DFT results

GGA-PBEsol gives CoNi4Cu2 (space group C2/m) a density of states within about 0.2 eV of the Fermi energy of 1.174 states/eV per atom, a spin polarisation in the vicinity of the Fermi level of -68.88 %, a G_VRH of 93.24 GPa, a VRH Young's modulus of 244.0 GPa, a maximum local spin moment of 1.710 μ_B and a polycrystalline Poisson's ratio ν (Hill average) of 0.308.
BEEF-vdW gives TaRuCoPt (space group Pmmm, No. 47) a density of states within about 0.2 eV of the Fermi energy of 0.727 states/eV per atom and a Fermi velocity averaged over the Fermi surface of 3.569 10⁵ m/s.
HSE predicts that NbCoNO (space group P4/nmm, No. 129) has a density of states within about 0.2 eV of the Fermi energy of 0.164 states/eV per atom.
MS-PBEl gives Ti2AlC MAX phase (space group P63/mmc, No. 194) (uniaxial strain ε = +1% along [0001]) a density of states within about 0.2 eV of the Fermi energy of 0.337 states/eV per atom.
HSE12+SOC predicts that CaAuIn3 (space group I4mm, No. 107) has a density of states within about 0.2 eV of the Fermi energy of 0.235 states/eV per atom.
rSCAN predicts that Mg3In2Sn3 (space group Immm) has a density of states within about 0.2 eV of the Fermi energy of 0.389 states/eV per atom.
GGA-PBEsol gives La3YIn4 (space group P4/mmm, No. 123) (uniaxially strained by +4.5% along [100], zero transverse strain) a density of states within about 0.2 eV of the Fermi energy of 0.604 states/eV per atom, an elastic strain energy of 10.90 meV/atom and a uniaxial stress (+ tensile, − compressive) of 2.609 GPa.
HSE gives NbAu2 (space group P6/mmm, No. 191) ((11-20) plane strained biaxially by -4.5%, remaining dimensions unchanged) a density of states within about 0.2 eV of the Fermi energy of 0.185 states/eV per atom.
r²SCAN predicts that PdS (space group P63/mmc, No. 194) has a density of states within about 0.2 eV of the Fermi energy of 0.507 states/eV per atom.
PBEsol+SOC gives La2Co3RuGe4 (space group P-4m2, No. 115) a density of states within about 0.2 eV of the Fermi energy of 0.642 states/eV per atom, a maximum local spin moment of 0.615 μ_B and a largest orbital moment magnitude on any atom of 0.036 μ_B.
HSE gives IrSn2 (space group Fm-3m) (-0.8% biaxial strain in the (001) plane) a density of states within about 0.2 eV of the Fermi energy of 0.344 states/eV per atom and a Fermi velocity averaged over the Fermi surface of 8.988 10⁵ m/s.
GGA-PBEsol gives Ba4Ga3Pb (space group Pmm2, No. 25) (constrained to the Ba4Ga3Ge lattice) a density of states within about 0.2 eV of the Fermi energy of 1.067 states/eV per atom.
TM predicts that Zr2Ge (space group P4/nmm, No. 129) has a density of states within about 0.2 eV of the Fermi energy of 0.645 states/eV per atom.
GGA-PBEsol gives Ti4Si2CN (space group P-3m1, No. 164) a density of states within about 0.2 eV of the Fermi energy of 0.390 states/eV per atom, a G_VRH of 124.6 GPa, a VRH Young's modulus of 305.6 GPa, a second-order elastic constant C11 of 313.4 GPa, a second-order elastic constant C12 of 103.3 GPa and a second-order elastic constant C13 of 124.2 GPa.
WC gives SrNiGa3 (space group I4mm) a density of states within about 0.2 eV of the Fermi energy of 0.510 states/eV per atom.
PBEsol+SOC gives YCo2Zn (space group Pmma, No. 51) a density of states within about 0.2 eV of the Fermi energy of 1.172 states/eV per atom, a maximum local spin moment of 1.472 μ_B and a largest orbital moment magnitude on any atom of 0.105 μ_B.